First-principles data

Within HSE06 on r2SCAN geometries, the recoil ejection of H2O from the surface of hydroxylated monoclinic HfO2(-111), with 2.3 terminal OH, 2.3 bridging OH and 2.3 H2O per nm² (H2O launched as a whole along the outward normal, its O having 1 bond to surface Hf and lying 0.25 Å below the outermost atom, 1.31 nm² surface cell, T = 0 K) (remark: not checked against measurements) is found to have an unrelaxed binding energy of H2O (cost of removal as a neutral unit, all atoms fixed) of 1.51 eV.

Within PBEsol on r2SCAN geometries, the recoil ejection of Br from the surface of initially bare amorphous InGaZnO4, then modified (added HBr: 6.0 per nm²) (kick along the outward normal to the Br atom, which has 1 Br-Zn bond to the surface and is outermost, 1.16 nm² cell at 0 K) (remark: not checked against measurements; a learned potential made the glass) is found to have a rigid dissociation energy for loss of neutral Br (no atoms relaxed) of 3.91 eV.

Within r2SCAN, the recoil ejection of MoF from the surface of initially bare Mo(100), then modified (added F: 7.6 per nm²) (kick along the outward normal to the group MoF as a whole with ligands that it shared with its neighbours, which has 8 Mo-Mo and 1 F-Mo bonds to the surface and whose Mo lies 1.60 Å below the highest atom, 0.79 nm² cell at 0 K) (remark: this method missed its lab check on differences between elements' cohesive energies) is found to have an unrelaxed binding energy of MoF (cost of removal as a neutral unit, all atoms fixed) of 7.02 eV.

The recoil ejection of H from the surface of AlN(10-10) terminated by one NH2 per surface Al atom and one H per surface N atom (PKA: outermost H with 1 H–N bond to the surface, direction: outward normal, cell: 0.93 nm², temperature: 0 K) was studied in HSE06 on r2SCAN geometries (remark: not checked against measurements), where its rigid dissociation energy for loss of neutral H (no atoms relaxed) equals 5.03 eV.